First-principles data

a crystal of GaAs grown at anion share 0.65 and a temperature of 900 °C, with zinc doping of 10^20.45 per cm³ was studied in HSE (33% exact exchange) defect energies in mass action, where its log10 of the hole concentration in cm⁻³ equals 20.37, its log₁₀ solid solubility (cm⁻³) equals 20.19 and its supersaturation of the dopant equals 0.117 eV.
a crystal of BAs with beryllium doping of 10^19.4 per cm³, thermally annealed at 575 °C following 900 °C growth at anion share 0.5 under hydrogen at 10^−3 bar was studied in our DFT code (r2SCAN), where its log10 of the hole concentration in cm⁻³ equals 19.40 and its supersaturation of the dopant equals -0.0596 eV.
Within our DFT code (r2SCAN), Si grown at 1200 °C and doped with B to 10^18.78 cm⁻³ is found to have a log10 of the hole concentration in cm⁻³ of 18.78, a log₁₀ solid solubility (cm⁻³) of 20.15 and a supersaturation of the dopant of -0.495 eV.
CuGaO2:Mg ([Mg] = 10^17.7 cm⁻³, growth temperature 625 °C, anion share 0.5, Cu share 1) was studied in our DFT code (r2SCAN), where its log10 of the hole concentration in cm⁻³ equals 18.87, its acceptor level measured from the valence-band edge equals 0.452 eV and its supersaturation of the dopant equals -1.04 eV.
Within VASP (PBEsol with hybrid band edges), a crystal of SnO grown at anion share 1 and a temperature of 400 °C, with sodium doping of 10^17.5 per cm³ is found to have a log10 of the hole concentration in cm⁻³ of 17.48 and a supersaturation of the dopant of -0.106 eV.
Within VASP (PBEsol), GaSe, doped with 10^17.5 cm⁻³ Zn, grown at 700 °C with anion share 1 is found to have a log10 of the hole concentration in cm⁻³ of 17.29 and a supersaturation of the dopant of -0.108 eV.
a crystal of MoS2 grown at anion share 0.7 and a temperature of 1100 °C, with tantalum doping of 10^20.7 per cm³ was studied in VASP (PBEsol), where its log10 of the hole concentration in cm⁻³ equals 20.70, its log₁₀ solid solubility (cm⁻³) equals 21.03 and its supersaturation of the dopant equals -0.276 eV.
Within VASP (PBEsol with hybrid band edges), InAs with 47% GaAs, doped with 10^17.98 cm⁻³ Zn, grown at 720 °C with anion share 0.57 is found to have a log10 of the hole concentration in cm⁻³ of 17.92, an acceptor level measured from the valence-band edge of 0.0190 eV, a common logarithm of the compensating charge per cubic centimetre of 14.93, a log₁₀ solid solubility (cm⁻³) of 20.15 and a supersaturation of the dopant of -0.719 eV.
Within VASP (PBEsol), WS2, doped with 10^20.7 cm⁻³ Nb, grown at 1100 °C with anion share 0.6 is found to have a log10 of the hole concentration in cm⁻³ of 20.70, an acceptor level measured from the valence-band edge of 0.110 eV, a log₁₀ solid solubility (cm⁻³) of 20.82 and a supersaturation of the dopant of -0.0946 eV.
Within VASP (PBEsol with hybrid band edges), InAs:Be (47% GaAs, [Be] = 10^19.15 cm⁻³, growth temperature 750 °C, anion share 0.7) is found to have a log10 of the hole concentration in cm⁻³ of 19.15, an acceptor level measured from the valence-band edge of 0.0173 eV, a common logarithm of the compensating charge per cubic centimetre of 16.72 and a supersaturation of the dopant of -0.169 eV.
4H-SiC grown at T = 1750 °C with anion share 1 and doped with Al to 10^18.5 cm^-3 was studied in VASP (PBEsol with hybrid band edges), where its log10 of the hole concentration in cm⁻³ equals 16.24, its common logarithm of the compensating charge per cubic centimetre equals 14.23 and its supersaturation of the dopant equals -0.876 eV.
WS2:Nb (25% MoS2, [Nb] = 10^20.5 cm⁻³, growth temperature 1025 °C, anion share 1) was studied in VASP (PBEsol with hybrid band edges), where its log10 of the hole concentration in cm⁻³ equals 20.50, its acceptor level measured from the valence-band edge equals 0.184 eV and its supersaturation of the dopant equals 0.0987 eV.